DFT results

amorphous InGaZnO4 (cooled at 3 K/ps), Zn atom (neighbours O at 1.93, 1.95 and 2.10 Å; H at 1.60 Å; nearest metal Ga at 2.78 Å; 1.6 Å from the defect) at interstitial H (charge -1; as H on metal; nearest metals Zn at 1.6 Å, Ga at 2.0 Å, Zn at 2.2 Å, Zn at 2.8 Å and Ga at 2.9 Å) by LAK on r2SCAN geometries (remark: such values missed their lab check; a learned potential made the glass; usually not the lowest form at this charge) → zinc-67 quadrupolar coupling C_Q 35.0 MHz, quadrupolar asymmetry 0.37